Simulation summary

Q: What does r2SCAN give for the 193Ir Mössbauer parameters of IrNi₃ (Cmmm, orthorhombic)?
A: The isomeric shift of iridium referred to Ir metal is 1.10 mm/s.

Q: What does r2SCAN+rVV10 give for Rb2Ag2GeS4 (C2/c)?
A: The elastic constant C46 is -0.2 GPa.

Task: estimate the r2SCAN result for Sn₂Sr₃Si₂ (Immm, orthorhombic).
Answer: ρλ along the worst axis 40.3 ×10⁻¹⁶ Ω m²

Q: What does r2SCAN give for PdFeCaGe₂ (I4̄m2, tetragonal)?
A: The shear modulus G is 42.4 GPa, the E is 110 GPa, the Poisson's ratio ν is 0.30, the crystallographic density Dx is 6.35 g/cm^3, the K is 90.7 GPa and the Ranganathan–Ostoja-Starzewski anisotropy index is 0.09.

Task: estimate the r2SCAN result for C₄H₂P₂OCl₄ (P4̄2₁m, tetragonal).
Answer: r²SCAN energy gap without spin-orbit interaction 3.50 eV

Q: What does r2SCAN give for Pd₄La₃As₄ (Immm, orthorhombic)?
A: The elastic constant C44 is 54.6 GPa, the elastic constant C55 is 38.1 GPa and the elastic constant C66 is 40.2 GPa.

Q: What does r2SCAN give for Al₄Pt₂Ru (R3̄m, rhombohedral)?
A: The density of states at the Fermi level with spin-orbit coupling is 0.25 per eV per atom and the E_coh with spin-orbit coupling is 5.41 eV per atom.

Task: estimate the r2SCAN shifted to the HSE06 gap result for TlSrGaF6 (P312).
Answer: refractive index extrapolated to infinite wavelength 1.51, electronic contribution to the dielectric constant 2.30, n at 589 nm 1.53, optical birefringence (λ → ∞) 0.014, Δn at 589 nm 0.015 and Abbe no. 46

Task: estimate the r2SCAN result for OsEu₆O₁₂ (R3̄, rhombohedral).
Answer: ρλ along the worst axis 94.2 ×10⁻¹⁶ Ω m² and spin polarization of the current 100 %

Q: What does r2SCAN give for ordered YIn₀.₈Al₀.₂ (P4/mmm, tetragonal)?
A: The ρλ along the worst axis is 37.9 ×10⁻¹⁶ Ω m².

Task: estimate the r2SCAN result for V₄Yb₃GdO₁₆ (C222, orthorhombic).
Answer: size of the spin moment per gadolinium atom with spin-orbit interaction included 6.84 μ_B, size of the spin moment per ytterbium atom with spin-orbit interaction included 0.88 μ_B and net spin magnetic moment including spin–orbit interaction 9.72 μB per formula unit

Q: What does r2SCAN+U give for VLa₂CaO₆ (R3̄, rhombohedral)?
A: The crystallographic density Dx is 5.81 g/cm^3.